Simulation summary

[HSE06] rutile TiO2 (P42/mnm), point defect Mo_Ti, charge -1, spin 3/2, about D2h symmetry, nucleus: Ti with 6 O at 1.92 to 2.00 Å, 3.56 Å from the atom with the most spin, mean of 4 alike (remark: hardly checked against measurements for such a metal; much of the isotropic part may be the PAW potential's error; the orbital term is left out, and may be large): isotropic HFCC of titanium-47 = -0.62 MHz
[rev-vdW-DF2//r2SCAN+rVV10] amorphous SiO2 with 4.1 OH per nm², reaction O-H* + O-Sn(iPr)(NMe2)2* → (O)2Sn(iPr)(NMe2)* + HNMe2 (later ligand exchange; following O-H* + Sn(iPr)(NMe2)3 → O-Sn(iPr)(NMe2)2* + HNMe2; the grafted Sn is bonded to one O of the surface), 1.45 nm² cell (remark: not checked against measurements; one patch of a glass that a learned potential made): energy of reaction to the separated products at the best site found = 0.38 eV
[ωB97M-V/SMD//B3LYP-D4 with no outer waters] neutral complex [WO(C2H4NO2)(OH)2(H2O)] in water, distorted octahedral, doublet, ligand bound by 1 amine N and 1 carboxyl O; ligand, in any protonation state: glycinate: integrated spin density on W = 0.95
[r2SCAN] a-ZrO2/a-Al2O3 interface with a nearby oxygen vacancy, 2.0 Å into the amorphous ZrO2 from interface 1, at a site bonded to 3 Zr (remark: one site in one model; shallow levels aren't counted; the defect moves or rebonds away from this site; a lower structure may be missing): stable charge state at the VBM of amorphous ZrO2 = 2 e, q at EF = E_CBM of amorphous ZrO2 = -1 e
[RPBE//rev-vdW-DF2] reaction SiH3CH3* → CH3* + SiH3* on Si-terminated CoSi2(111) precovered with 3.6 CO per nm², 1.12 nm² cell (remark: not checked against measurements): surface reaction energy ΔE, each adsorbate in its own cell = -0.10 eV
[RPBE//rev-vdW-DF2] reaction Ni(iPr-dad)2(g) + 10 CH3CH(CH3)OH(g) → Ni(s) + 10 CH3C(CH3)O(g) + 4 HCN(g) + 12 CH4(g), iPr-dad: 1,4-diisopropyl-1,4-diazabutadiene (remark: this method missed its lab check, putting depositions too far uphill): electronic reaction energy ΔEr = -0.81 eV, ΔG at 200 °C with each gas at 1 bar = -14.30 eV, ΔG at 300 °C with each gas at 1 bar = -16.74 eV, ΔG at 400 °C with each gas at 1 bar = -19.16 eV
[r2SCAN] K on Ta's site in amorphous Ta50C25N25, mean over sites (remark: a learned potential made the glass): Bader effective charge of K, positive for electron loss = 0.59 e, QTAIM atomic volume of K = 13.5 Å^3, m_K = 0 μ_B, dNN of K = 2.40 Å
[ωB97M-V/C-PCM//B3LYP-D4] Si-C bond cleavage of the SiF3-CH2Cl cluster by molecular HF in aqueous solution (pristine or plasma-exposed low-k film model), 3 further explicit waters, etchant at 1 mol/L, associative path (remark: this method missed its lab check): Gibbs free energy of the reactant complex relative to the separated reactants at 25 °C = 33.9 kJ mol⁻¹, Gibbs energy of the first transition state relative to the separated reactants (Si-F forms, Si-O forms and H transfer, 25 °C) = 64.1 kJ/mol, free energy ΔG of the reaction intermediate referenced to infinitely separated reactants (adduct, 25 °C) = 39.2 kJ mol⁻¹, ΔG_TS2 relative to the free reactants (Si-C breaking with H transfer, T = 25 °C) = 137.3 kJ mol⁻¹, free energy of the product complex with respect to the isolated reactants at 25 °C = -82.2 kJ mol⁻¹
[r2SCAN+rVV10] one N atom on free-standing graphene with a four-atom hole (one C and its three neighbours) (remark: r2SCAN+rVV10 missed the one such barrier measured; the atom falls into the opening, which then holds it; a hop in from further out wasn't calculated; leaving the opening costs more): permeation barrier across the sheet relative to the landing site = 0.00 eV
[ωB97M-V/C-PCM//B3LYP-D4] SiF3-N(SiH3)2 + H2O reaction in aqueous solution (Si–N cleavage, silicon nitride cluster model), 4 further explicit waters, in pure water, associative path (remark: this method missed its lab check; ωB97M-V's Si-N barriers are far below those from measured etch rates): ΔG‡(25 °C, largest rise from reactants or any earlier minimum) = 41.7 kJ mol⁻¹, decadic logarithm of the Eyring–Polanyi rate per bond in s⁻¹ at 25 °C in neat water = 5.5
[HSE06 ΔSCF on r2SCAN geometries] amorphous gallium-zinc oxide (1:2 Ga:Zn), Ga atom (with a share of the trapped electrons; neighbours O at 1.93, 1.96 and 2.01 Å; nearest metal Zn at 2.57 Å; 1.7 Å from the defect) at an O vacancy holding one H (charge -1; as H on metal; the missing O was bonded to 1 Ga and 3 Zn; nearest metals Zn at 1.3 Å, Ga at 1.7 Å, Zn at 2.0 Å, Zn at 2.1 Å and Zn at 3.2 Å) (remark: not checked against measurements; a learned potential made the glass; it may ionize in a larger cell; metals trap two of the electrons, and in HSE06 such forms are almost never as stable as charge +1; without the cell's charged background, about 0.2 eV higher per unit of positive charge): ΔBE(Ga 2p) relative to the Ga mean in the defect-free film = -0.72 eV
[ωB97X-D3(BJ)] gaseous CoCp(vtms)⁺, quartet, cation of: (cyclopentadienyl)(vinyltrimethylsilane)cobalt (remark: a ground state's spin is unsure): shortest distance from the central cobalt atom to a ligand carbon atom = 2.135 Å, longest Co–C distance from the central atom to a ligand = 2.327 Å, Cp-Co-vtms angle = 143 degrees
[RPBE//rev-vdW-DF2] C2H5 adsorbed on Ir(111) already carrying 7.8 CO adsorbates per square nanometre, 1.03 nm² cell (remark: the same calculation in rev-vdW-DF2 missed its lab check on clean surfaces; the layer rearranges into a higher form than its reference, and a lower one may exist): ΔEf [CH4(g)/H2(g) reference] = 2.66 eV, adsorption energy difference from the bare surface (positive if weaker) = 1.09 eV
[r2SCAN+rVV10] zinc blende GaN co-doped with 12.5% Be and 12.5% Ge on the cation sites, stress-free, one quasi-random Ga36Be6Ge6N48 cell (remark: not checked against measurements): lattice parameter a = 4.420 Å
[PBE0-D3(BJ) on r2SCAN+rVV10 geometries] amorphous WO3, reaction W-O + H2S → W-SH + H-O of one molecule with one W-O bond, at one 1.7 Å bond picked for a low product, with the attacked W bonded to 4 O, and the leaving O to 1 W (remark: the same calculation in r2SCAN+rVV10 missed its lab check on reaction energies; a learned potential made the glass; its cells are open ones, with large voids; the search is unsure in glasses with a metal; the attacked bond doesn't fully break): ΔrE relative to the infinitely separated molecule and glass, negative if exoergic = -0.96 eV
[LC-ωPBE-D3(BJ)/SMD//B3LYP-D4] the aqueous cleavage of the Si-Si bond of SiF3-SiH2OH (a cluster model of silicon) by water, 3 further explicit waters, in pure water, associative path (remark: this method missed its lab check): Gibbs free energy of the reactant complex relative to the separated reactants at 25 °C = 17.2 kJ mol⁻¹, Gibbs free energy of the first transition state (Si-O bond formation and H transfer) relative to the separated reactants at 25 °C = 32.7 kJ mol⁻¹, G(first intermediate, adduct) − G(separated reactants) at 25 °C = 5.2 kJ mol⁻¹, G(TS2) − G(separated reactants) for the Si–Si bond-breaking step at 25 °C = 106.5 kJ mol⁻¹, relative Gibbs energy ΔG of INT2 (bond cleaved, incoming group bound to the central atom, 25 °C, separated reactants as zero) = 81.7 kJ mol⁻¹, ΔG(TS3, 2 H transfers) vs. separated reactants at 25 °C = 105.9 kJ mol⁻¹
[ωB97M-V/C-PCM//B3LYP-D4] reaction of the silicon oxynitride model cluster Si(OSiH3)2(NH2)-NHSiH3 with aqueous H2F3⁻ to break the Si–N bond, 3 further explicit waters, etchant at 1 mol/L, an alternative to the lowest path found, associative path (remark: this method missed its lab check; ωB97M-V's Si-N barriers are far below those from measured etch rates): ΔG‡(25 °C, largest rise from reactants or any earlier minimum) = 61.2 kJ mol⁻¹
[rev-vdW-DF2] the reaction TiCpCl3(g) + 2 SiHCl3(g) + 2 H2(g) → TiSi(s) + SiCl4(g) + CpH(g) + 5 HCl(g) (remark: this method missed its lab check, putting depositions too far uphill): electronic reaction energy ΔEr = 4.78 eV, ΔG at 200 °C with each gas at 1 bar = 3.52 eV, ΔG at 300 °C with each gas at 1 bar = 3.26 eV, ΔG at 400 °C with each gas at 1 bar = 3.00 eV
[r2SCAN+rVV10] polar Pca2_1 Hf0.5Zr0.5O2(001) slab between the (0001) faces of two zirconium electrodes shorted together, 8 cation planes thick, ordered alloy, hcp Zr strained to fit the film, abrupt single-domain model, polarization counted from cubic fluorite, polarized from bottom to top, with one O moved from the film's outermost layer into the electrode at the top interface, one per 79 Å², neutral cell, planes counted from the interface that the polarization points away from (remark: not checked against measurements; the electrode is strained by up to 6.6%; an electrode reconstructed): layer-resolved out-of-plane cation–anion polar shift (cation layer 2) = 0.31 Å, layer-resolved out-of-plane cation–anion polar shift (cation layer 3) = 0.31 Å, layer-resolved out-of-plane cation–anion polar shift (cation layer 4) = 0.31 Å, layer-resolved out-of-plane cation–anion polar shift (cation layer 5) = 0.31 Å, layer-resolved out-of-plane cation–anion polar shift (cation layer 6) = 0.32 Å, layer-resolved out-of-plane cation–anion polar shift (cation layer 7) = 0.32 Å
[G₀W₀@r2SCAN + r2SCAN relaxation energies] luzonite AlGa3As4, point defect O_As, an ordered alloy (remark: not converged with the cell's size; not checked against measurements): (−1/+1) CTL above the VBM = 1.11 eV
[DD-PBE0 on HSE06 geometries] bixbyite In2O3 (Ia-3), point defect Ir_In, charge +3, spin 3/2, on the In site with 6 O at a mean 2.18 Å, about S6 symmetry, nucleus: In with 6 O at 2.11 to 2.27 Å, 3.88 Å from the atom with the most spin, mean of 6 alike: CQ(¹¹⁵In) = -148 MHz, spin-up minus spin-down electron count in the atom's Voronoi cell = 0.000 electrons
[PBEsol] In on 1L 1T-PtSe2 (one adsorbed atom) (remark: the same calculation in r2SCAN+rVV10 missed its lab check on metal adatoms): energy change on adsorbing an isolated atom on the surface (negative if bound) = -1.892 eV
[r2SCAN] SiC (P63mc), 6H polytype, in tension along [2-1-10], other stresses relaxed: volume strain εV in tension at ε = 15% = 9.8 %, volume strain εV in tension at ε = 17.5% = 11.3 %, volume strain εV in tension at ε = 20% = 12.7 %, volume strain εV in tension at ε = 22.5% = 13.9 %, volume strain εV in tension at ε = 25% = 14.9 %, volume strain εV in tension at ε = 27.5% = 15.7 %
[DD-PBE0 on HSE06 geometries] wurtzite ZnO (P63mc), Ag on Zn's site next to Na on Zn's site, charge 0, spin 1, about Cs symmetry, nucleus: Na with 4 O at 2.17 to 2.24 Å, part of the defect, 3.2 Å from the atom with the most spin (remark: the isotropic part lacks core polarization): isotropic hyperfine constant A_iso of ²³Na = -1.46 MHz, anisotropic HFCC b for Na-23 (A_parallel = a + 2b) = 0.55 MHz
[r2SCAN+rVV10//rev-vdW-DF2] MoCp(CO)2(NO) adsorbed on Mo(321) precovered with 10.8 NH per nm², 1.67 nm² cell (remark: the same calculation in rev-vdW-DF2 missed its lab check on clean surfaces; the surface itself rearranges; an adsorbed state may be short-lived; it may split as it lands): adsorption energy (negative values indicate binding) = -2.05 eV
[r2SCAN-D4/SMD//B3LYP-D4] the aqueous oxidation of the Si-H bond of Si(GeH3)3-H (a cluster model of SiGe) by ClO⁻, 3 further explicit waters, etchant at 1 mol/L, multistep oxidation (remark: this method missed its lab check): Gibbs free energy of the reactant complex relative to the separated reactants at 25 °C = 30.3 kJ mol⁻¹, G_rel of the 1st TS (forming Si–O bond, 25 °C, zero at separated reactants) = 45.9 kJ mol⁻¹, free energy ΔG of the reaction intermediate referenced to infinitely separated reactants (adduct, 25 °C) = 38.9 kJ mol⁻¹, Gibbs energy of TS II relative to the separated reactants, H–O bond formation, Si–H bond cleavage and O–Cl bond cleavage, 25 °C = 50.8 kJ mol⁻¹, free energy of the product complex with respect to the isolated reactants at 25 °C = -358.8 kJ mol⁻¹
[RPBE ΔSCF on r2SCAN+rVV10 geometries] bare W(110) surface, W atom (in ClOW; bonded to O and Cl, and to 3 W of the surface) of reacted WOCl4 (split into ClOW (on W) and 3 × Cl (on W)), coverage 0.88 per nm² (remark: not checked against measurements; other products may be lower; less sure for a transition metal in a compound): work-function-corrected W 4f7/2 binding-energy shift (φ of the adsorbate-free surface added) relative to W coordinated by O and 4 Cl in the free WOCl4 molecule = -6.24 eV
[CCSD(T)//ωB97X-D3(BJ)] gas-phase dissociative ionization e⁻ + AsMe2(OiPr) → AsMe2 + OiPr⁺ (rearranged) + 2 e⁻ (remark: not checked against measurements): thermochemical threshold at 0 K = 8.90 eV
[a collision-limit estimate on CCSD(T)//PBE0-D3(BJ)] gas-phase reaction Cu(dmae) → Cu + dmae, dmae: 2-dimethylaminoethoxo (remark: not checked against measurements; the program warned about an electronic state): log10 k∞ (s⁻¹), upper bound, 200 °C = -20.5, log10 k∞ (s⁻¹), upper bound, 300 °C = -13.9, log10 k∞ (s⁻¹), upper bound, 400 °C = -9.3
[r2SCAN with half a core hole] a-In–Ga–Zn–O with cation ratio In:Ga:Zn = 1:1:2, O atom (neighbours Ga at 1.83 Å (which has 4 O), Zn at 1.98 Å (4 O), In at 2.11 Å (5 O)), defect-free, quenched sample 8, 1 eV broadening, energy scale calibrated to ZnO's measured peak (remark: not checked against measurements; a learned potential made the glass): O K-edge absorption intensity at the top of peak 1 of 2 (as a cross section) = 0.66 Mb, O K-edge XANES peak height (absolute cross section, 2nd of 2 peaks) = 0.99 Mb
[HSE06] wurtzite GaN, P_N-Ca_Ga associate, in its lowest form at each charge (remark: its two charges lie on unlike sites or axes; not checked against measurements): (0/+1) CTL above the VBM = 1.07 eV, linear pressure coefficient of ε(+1/0) − E_VBM = 1 meV/GPa, rate of change with pressure of EC − ET for the (+1/0) level = 37 meV/GPa
[harmonic transition-state theory on optB88-vdW//rev-vdW-DF2] reaction AlCl3* → AlCl2* + Cl* on Al/Sc-terminated Al3Sc(111) precovered with 2.5 (MeCp) per nm², 2.03 nm² cell (remark: the same calculation in rev-vdW-DF2 missed its lab check on clean surfaces' barriers; the saddle has no imaginary mode on a rigid slab; the surface itself rearranges; the layer rearranges into a higher form than its reference, and a lower one may exist; may include a further rebuilding of the surface; may be too fast, as any rise to the separated fragments isn't counted): log10(sr) at 300 °C, with sr the reactive sticking coefficient without blocking by the layer = 0.0